| formula | space group | system | method | remark | result |
|---|---|---|---|---|---|
| MgZnSe2 | P-4m2, #115 | nickel interstitial, ordered compound, μi set to the pure elements | r2SCAN+rVV10 with HSE06 band edges | a lower state may be missing; not checked against measurements | formation energy with the Fermi level at midgap 1.69 eV; stable charge state q at midgap EF 1 e |
| wurtzite cadmium(II) sulfide | - | bismuth replacing sulfur, Δμi = 0 for all elements, relative to the elemental phases | r2SCAN+rVV10 with HSE06 band edges | not checked against measurements | formation energy with the Fermi level at midgap 3.34 eV; stable charge state q at midgap EF 0.00 e |
| As2Se3 (arsenic(III) selenide) | C2/m, #12 | platinum interstitial, Δμi = 0 for all elements, relative to the elemental phases | r2SCAN+rVV10 with HSE06 band edges | a lower state may be missing; not checked against measurements | formation energy with the Fermi level at midgap 0.58 eV; stable charge state q at midgap EF 0.00 e |
| HfZrO4 (HZO) | P-1, #2 | platinum replacing zirconium, ordered compound, μi set to the pure elements | HSE06 | a hybrid suits this metal reservoir poorly; not checked against measurements | formation energy with the Fermi level at midgap 10.44 eV; stable charge state q at midgap EF 0.00 e; formation energy in the +2 charge state with the Fermi level at the valence band maximum 9.28 eV; formation energy in the +1 charge state with the Fermi level at the valence band maximum 9.60 eV; formation energy in the 0 charge state with the Fermi level at the valence band maximum 10.44 eV; formation energy in the -2 charge state with the Fermi level at the valence band maximum 16.35 eV |
| Al8SbAs7 | F-43m, #216 | carbon interstitial, ordered compound, μi set to the pure elements | HSE06 | a lower state may be missing; not checked against measurements | formation energy with the Fermi level at midgap 4.12 eV; stable charge state q at midgap EF 0.00 e; formation energy in the +1 charge state with the Fermi level at the valence band maximum 3.82 eV; formation energy in the 0 charge state with the Fermi level at the valence band maximum 4.12 eV; formation energy in the -1 charge state with the Fermi level at the valence band maximum 5.43 eV; formation energy in the -2 charge state with the Fermi level at the valence band maximum 7.02 eV |
| zinc-blende CdTe | F-43m | interstitial F, with the pure elements as reservoirs | rev-vdW-DF2 with HSE06 band edges | a lower state may be missing; not checked against measurements | formation energy with the Fermi level at midgap -2.37 eV; stable charge state q at midgap EF -1 e |
| In3AlAs4 | P-43m, #215 | scandium replacing aluminum, ordered compound, μi set to the pure elements | rev-vdW-DF2 with HSE06 band edges | not checked against measurements | formation energy with the Fermi level at midgap -0.47 eV; stable charge state q at midgap EF 0.00 e |
| zincblende zinc(II) sulfide | - | carbon interstitial, Δμi = 0 for all elements, relative to the elemental phases | HSE06 | a lower state may be missing; not checked against measurements | formation energy with the Fermi level at midgap 5.76 eV; stable charge state q at midgap EF 0.00 e; formation energy in the +3 charge state with the Fermi level at the valence band maximum 3.16 eV; formation energy in the +2 charge state with the Fermi level at the valence band maximum 3.66 eV; formation energy in the +1 charge state with the Fermi level at the valence band maximum 4.34 eV; formation energy in the 0 charge state with the Fermi level at the valence band maximum 5.76 eV |